formula; case; method; remark; transition level above valence band of ZnO (+2/+1) [eV]
Sn on Zn's site with added H near the interface of amorphous Al2O3 on ZnO(11-20); depth in ZnO = 2.3 Å, relative to interface 1; TASK; "one site in one model; a metastable level in HSE06; the same calculation in HSE06 missed its lab check"; 0.86